Simulation summary

Compound; Case; Method; Remark; Result
bare Cu(111) slab; "reaction RuO4 → RuO3* + O* at a full inhibitor layer of 1,3-dimethylimidazol-2-ylidene (bound by IMe → C5H7N2* + ½ H2; 3.4 per nm²), less one molecule per cell,, 1.48 nm² supercell, gas pressure 10 Pa"; transition-state theory on r2SCAN+rVV10; "not checked against measurements; the inhibitors move aside, over an unknown barrier; the product can fall back, so it assumes a further step that takes 1 s; with estimated vibrations"; "log10 of the net rate per site in s⁻¹, ignoring competing reactions (150 °C) -4.5; log10 of the net rate per site in s⁻¹, ignoring competing reactions (250 °C) -3.5; log10 of the net rate per site in s⁻¹, ignoring competing reactions (350 °C) -2.8"
amorphous Si₃N₄ with surface densities of 4.3 NH₂ and 4.3 NH per nm²; "reaction Ru(C6H6)(chd) → Ru(C6H6)* + chd (Ru(C6H6)(chd) = (benzene)(1,3-cyclohexadiene)ruthenium) at a full inhibitor layer of acetylacetone (enol) (bound by Hacac + NH2* → C5H7O2* + NH3; 3.4 per nm²), less one molecule per cell,, 1.16 nm² supercell, gas pressure 10 Pa"; transition-state theory on rev-vdW-DF2//r2SCAN+rVV10; "not checked against measurements; a spectator ligand has slipped on or left its metal; from a constrained structure, not a true saddle; its edge-sharing tetrahedra may be unusually reactive; one patch of a glass that a learned potential made; the slab has a lower form; the true top may be higher; with estimated vibrations"; "log10 of the net rate per site in s⁻¹, ignoring competing reactions (150 °C) -37.2; log10 of the net rate per site in s⁻¹, ignoring competing reactions (250 °C) -30.2; log10 of the net rate per site in s⁻¹, ignoring competing reactions (350 °C) -25.5"
amorphous MoO3 with 4.1 OH per nm² (a model of molybdenum's native oxide); "reaction C3H9OSi* + H2O → C3H10OSi + OH* at a full inhibitor layer of (dimethylamino)trimethylsilane (bound by SiMe3(NMe2) + H* → SiC3H9* + C2H7N; 2.7 per nm²), 1.46 nm² cell, gas at 10 Pa"; transition-state theory on ωB97M-V//r2SCAN+rVV10; "r2SCAN+rVV10 missed its lab check on layers' densities and losses; a higher saddle may lie on the way; one patch of a glass that a learned potential made; the loss may only thin the layer"; "log10 of the net rate per site in s⁻¹, ignoring competing reactions (150 °C) -2.0; log10 of the net rate per site in s⁻¹, ignoring competing reactions (250 °C) -1.4; log10 of the net rate per site in s⁻¹, ignoring competing reactions (350 °C) -1.0; log10 of the net rate per site in s⁻¹, ignoring competing reactions (450 °C) -0.8"
TiN (100), bare; "reaction C6H6N* + H2O → aniline + OH* at a full inhibitor layer of aniline (bound by aniline → C6H6N* + ½ H2; 4.5 per nm²), 1.78 nm² supercell, gas pressure 10 Pa"; transition-state theory on r2SCAN+rVV10; this method missed its lab check on layers' densities and losses; "log10 of the net rate per site in s⁻¹, ignoring competing reactions (150 °C) -0.7; log10 of the net rate per site in s⁻¹, ignoring competing reactions (250 °C) 2.9; log10 of the net rate per site in s⁻¹, ignoring competing reactions (350 °C) 4.2; log10 of the net rate per site in s⁻¹, ignoring competing reactions (450 °C) 4.4"
bare Pt(111); "reaction EtOH → C2H5O* + H* (by C-H scission; EtOH = ethanol), 1.07 nm² cell, gas at 10 Pa"; transition-state theory on r2SCAN+rVV10; "this method missed its lab check on sticking probabilities; assumes that the H is carried off; its electronic state is in doubt"; "log10 of the net rate per site in s⁻¹, ignoring competing reactions (150 °C) 4.4; log10 of the net rate per site in s⁻¹, ignoring competing reactions (250 °C) 3.9; log10 of the net rate per site in s⁻¹, ignoring competing reactions (350 °C) 3.6; log10 of the net rate per site in s⁻¹, ignoring competing reactions (450 °C) 3.3"
bare Ru(0001) slab; "reaction HfCl4 → HfCl3* + Cl* at a full inhibitor layer of thiophene (bound by thiophene → C4H4S*; 2.5 per nm²), less one molecule per cell,, 1.57 nm² supercell, gas pressure 10 Pa"; transition-state theory on rev-vdW-DF2//r2SCAN+rVV10; "not checked against measurements; an unconfirmed saddle; with estimated vibrations"; "log10 of the net rate per site in s⁻¹, ignoring competing reactions (150 °C) 4.2; log10 of the net rate per site in s⁻¹, ignoring competing reactions (250 °C) 4.1; log10 of the net rate per site in s⁻¹, ignoring competing reactions (350 °C) 3.2"
bare Mo(110) slab; reaction Ta(NMe2)5 → TaC8H24N4* + C2H6N* (Ta(NMe2)5 = pentakis(dimethylamido)tantalum), 1.12 nm² supercell, gas pressure 10 Pa; transition-state theory on optB88-vdW//r2SCAN+rVV10; "r2SCAN+rVV10 missed its lab check on sticking probabilities; the adsorbed molecule has a nearly broken bond; the saddle may be that of another motion; with estimated vibrations"; "log10 of the net rate per site in s⁻¹, ignoring competing reactions (150 °C) 3.2; log10 of the net rate per site in s⁻¹, ignoring competing reactions (250 °C) 4.0; log10 of the net rate per site in s⁻¹, ignoring competing reactions (350 °C) 4.0; log10 of the net rate per site in s⁻¹, ignoring competing reactions (450 °C) 3.6"
amorphous Ta₂O₅ surface with an OH density of 4.7 nm⁻²; "reaction [C2H5O]* + MoCl5 → Cl* + [C2H5O]MoCl4 at a full inhibitor layer of ethanol (bound by EtOH + OH* → C2H5O* + H2O; 4.7 per nm²), 1.27 nm² supercell, gas pressure 10 Pa"; transition-state theory on rev-vdW-DF2//r2SCAN+rVV10; "not checked against measurements; a higher saddle may lie on the way; from a constrained structure, not a true saddle; in the adsorbed product the ligand only bridges to the surface; one patch of a glass that a learned potential made; the products lie above the transition state; the slab has a lower form; the top may be a constrained point on the way into the layer; with estimated vibrations"; "log10 of the net rate per site in s⁻¹, ignoring competing reactions (250 °C) 0.6; log10 of the net rate per site in s⁻¹, ignoring competing reactions (400 °C) 0.3; log10 of the net rate per site in s⁻¹, ignoring competing reactions (550 °C) 0.2"
bare W(110) slab; "reaction [C6H13S]* + HfCl4 → Cl* + [C6H13S]HfCl3 at a full inhibitor layer of hexanethiol (bound by HexSH → C6H13S* + ½ H2; 6.1 per nm²), less one molecule per cell,, 1.48 nm² supercell, gas pressure 10 Pa"; transition-state theory on r2SCAN+rVV10; "not checked against measurements; from a constrained structure, not a true saddle; the reference layer relaxed to a lower form; the top may be a constrained point on the way into the layer; with estimated vibrations"; "log10 of the net rate per site in s⁻¹, ignoring competing reactions (150 °C) -21.8; log10 of the net rate per site in s⁻¹, ignoring competing reactions (250 °C) -16.4; log10 of the net rate per site in s⁻¹, ignoring competing reactions (350 °C) -13.2"
Cu2O(100) with 5.6 bridging OH per nm² (a model of copper's native oxide), carrying the product of O-H* + RuO4 → O-RuO3(OH)*; reaction RuO3(OH)* + H2 → RuHO2(OH)2*, 1.43 nm² supercell, gas pressure 10 Pa; transition-state theory on rev-vdW-DF2//r2SCAN+rVV10; "not checked against measurements; a spin crossing wasn't calculated; its electronic state is in doubt; the precursor's own reaction is doubtful; the product can fall back, so it assumes a further step that takes 1 s; with estimated vibrations"; "log10 of the net rate per site in s⁻¹, ignoring competing reactions (150 °C) -11.5; log10 of the net rate per site in s⁻¹, ignoring competing reactions (250 °C) -9.5; log10 of the net rate per site in s⁻¹, ignoring competing reactions (350 °C) -9.4; log10 of the net rate per site in s⁻¹, ignoring competing reactions (450 °C) -9.3"
amorphous InGaZnO₄ surface with an OH density of 6.9 nm⁻²; "reaction [C4H9S]* + Hf(NMe2)4 → NMe2* + [C4H9S]Hf(NMe2)3 (Hf(NMe2)4 = tetrakis(dimethylamido)hafnium) at a full inhibitor layer of butanethiol (bound by BuSH + OH* → C4H9S* + H2O; 5.2 per nm²), 1.16 nm² supercell, gas pressure 10 Pa"; transition-state theory on r2SCAN+rVV10; "not checked against measurements; a higher saddle may lie on the way; from a constrained structure, not a true saddle; one patch of a glass that a learned potential made; the separated products may be too high; the slab has a lower form; with estimated vibrations"; "log10 of the net rate per site in s⁻¹, ignoring competing reactions (150 °C) -25.1; log10 of the net rate per site in s⁻¹, ignoring competing reactions (250 °C) -21.4; log10 of the net rate per site in s⁻¹, ignoring competing reactions (350 °C) -18.9"
amorphous SiO2 with 4.1 OH per nm²; reaction O-H* + HfCl4 → O-HfCl3* + HCl, 1.45 nm² cell, gas at 10 Pa; transition-state theory on rev-vdW-DF2//r2SCAN+rVV10; "this method missed its lab check on sticking probabilities; one patch of a glass that a learned potential made; the slab has a lower form"; "log10 of the net rate per site in s⁻¹, ignoring competing reactions (150 °C) 4.1; log10 of the net rate per site in s⁻¹, ignoring competing reactions (250 °C) 3.7; log10 of the net rate per site in s⁻¹, ignoring competing reactions (350 °C) 3.1; log10 of the net rate per site in s⁻¹, ignoring competing reactions (450 °C) 2.6"
amorphous HfO2 with 6.7 OH per nm²; "reaction [C6H13S]* + HfCl4 → Cl* + [C6H13S]HfCl3 at a full inhibitor layer of hexanethiol (bound by HexSH + OH* → C6H13S* + H2O; 4.2 per nm²), 1.19 nm² cell, gas at 10 Pa"; transition-state theory on optB88-vdW//r2SCAN+rVV10; "not checked against measurements; from a constrained structure, not a true saddle; in the adsorbed product the ligand only bridges to the surface; one patch of a glass that a learned potential made; other bonds change too; the separated products may be too high; the top may be a constrained point on the way into the layer; with estimated vibrations"; "log10 of the net rate per site in s⁻¹, ignoring competing reactions (150 °C) -1.3; log10 of the net rate per site in s⁻¹, ignoring competing reactions (250 °C) -1.3; log10 of the net rate per site in s⁻¹, ignoring competing reactions (350 °C) -1.2"
amorphous Al₂O₃ surface with an OH density of 7.2 nm⁻²; "reaction Mo(CO)6 → Mo(CO)5* + CO at a full inhibitor layer of aniline (bound by aniline + OH* → C6H6N* + H2O; 4.5 per nm²), 1.11 nm² supercell, gas pressure 10 Pa"; transition-state theory on ωB97M-V//r2SCAN+rVV10; "not checked against measurements; from a constrained structure, not a true saddle; one patch of a glass that a learned potential made; the final products' energy is unknown; the slab has a lower form; with estimated vibrations"; "log10 of the net rate per site in s⁻¹, ignoring competing reactions (150 °C) -87.8; log10 of the net rate per site in s⁻¹, ignoring competing reactions (250 °C) -71.1; log10 of the net rate per site in s⁻¹, ignoring competing reactions (350 °C) -59.7"
Si(100)-(2×1) with two H per dimer, one on each dimer atom; "reaction SiMe3(NMe2) → SiMe3* + NMe2* (opening one of the surface's Si-Si bonds; SiMe3(NMe2) = (dimethylamino)trimethylsilane), 1.18 nm² supercell, gas pressure 10 Pa"; transition-state theory on ωB97M-V//r2SCAN+rVV10; "r2SCAN+rVV10 missed its lab check on sticking probabilities; the product can fall back, so it assumes a further step that takes 1 s; with estimated vibrations"; "log10 of the net rate per site in s⁻¹, ignoring competing reactions (150 °C) -22.2; log10 of the net rate per site in s⁻¹, ignoring competing reactions (250 °C) -18.3; log10 of the net rate per site in s⁻¹, ignoring competing reactions (350 °C) -15.8; log10 of the net rate per site in s⁻¹, ignoring competing reactions (450 °C) -15.3"
bare (010) surface plane of NiSi (Pnma indexing, shortest cell edge along b); "reaction HfCl4 → HfCl3* + Cl* at a full inhibitor layer of butanethiol (bound by BuSH → C4H9S* + H*; 4.4 per nm²), 1.13 nm² supercell, gas pressure 10 Pa"; transition-state theory on rev-vdW-DF2//r2SCAN+rVV10; "not checked against measurements; from a constrained structure, not a true saddle; other bonds change too; the product can fall back, so it assumes a further step that takes 1 s; the slab has a lower form; with estimated vibrations"; "log10 of the net rate per site in s⁻¹, ignoring competing reactions (150 °C) -18.7; log10 of the net rate per site in s⁻¹, ignoring competing reactions (250 °C) -17.7; log10 of the net rate per site in s⁻¹, ignoring competing reactions (350 °C) -16.9"
amorphous TiO2 with 4.1 OH per nm²; "reaction MoCl5 → MoCl4* + Cl* at a full inhibitor layer of acetic acid (bound by AcOH + OH* → C2H3O2* + H2O; 4.1 per nm²), 1.46 nm² cell, gas at 10 Pa"; transition-state theory on rev-vdW-DF2//r2SCAN+rVV10; "not checked against measurements; one patch of a glass that a learned potential made; the product can fall back, so it assumes a further step that takes 1 s; with estimated vibrations"; "log10 of the net rate per site in s⁻¹, ignoring competing reactions (250 °C) -9.7; log10 of the net rate per site in s⁻¹, ignoring competing reactions (400 °C) -10.7; log10 of the net rate per site in s⁻¹, ignoring competing reactions (550 °C) -11.3"
AlN(0001), with NH2 on three in four of the top Al atoms and NH3 on the rest; reaction Ru(chd)(CO)3 → Ru(chd)(CO)2* + CO (Ru(chd)(CO)3 = tricarbonyl(1,3-cyclohexadiene)ruthenium), 1.00 nm² cell, gas at 10 Pa; transition-state theory on rev-vdW-DF2//r2SCAN+rVV10; "this method missed its lab check on sticking probabilities; the polar slab has an unscreened field"; "log10 of the net rate per site in s⁻¹, ignoring competing reactions (150 °C) -20.4; log10 of the net rate per site in s⁻¹, ignoring competing reactions (250 °C) -16.5; log10 of the net rate per site in s⁻¹, ignoring competing reactions (350 °C) -13.9; log10 of the net rate per site in s⁻¹, ignoring competing reactions (450 °C) -12.0"
OH-terminated wz-CoO(0001), 5.7 bridge-bonded OH per nm², a model for cobalt's native oxide; "reaction O-H* + HfCl4 → O-HfCl3* + HCl at a full inhibitor layer of acetylacetone (enol) (bound by Hacac + OH* → C5H7O2* + H2O; 2.8 per nm²), 1.40 nm² supercell, gas pressure 10 Pa"; transition-state theory on rev-vdW-DF2//r2SCAN+rVV10; "not checked against measurements; from a constrained structure, not a true saddle; the products lie above the transition state; this method nearly closes the oxide's gap; with estimated vibrations"; "log10 of the net rate per site in s⁻¹, ignoring competing reactions (150 °C) 4.1; log10 of the net rate per site in s⁻¹, ignoring competing reactions (250 °C) 4.1; log10 of the net rate per site in s⁻¹, ignoring competing reactions (350 °C) 4.1"
hydroxylated m-ZrO₂(1̄11) surface (4.5 bridging OH/nm²); "reaction C6H6N* + H2 → aniline + H* at a full inhibitor layer of aniline (bound by aniline + OH* → C6H6N* + H2O; 2.3 per nm²), 1.33 nm² supercell, gas pressure 10 Pa"; transition-state theory on r2SCAN+rVV10; "this method missed its lab check on layers' densities and losses; with estimated vibrations"; "log10 of the net rate per site in s⁻¹, ignoring competing reactions (150 °C) -14.1; log10 of the net rate per site in s⁻¹, ignoring competing reactions (250 °C) -9.9; log10 of the net rate per site in s⁻¹, ignoring competing reactions (350 °C) -7.1; log10 of the net rate per site in s⁻¹, ignoring competing reactions (450 °C) -5.1"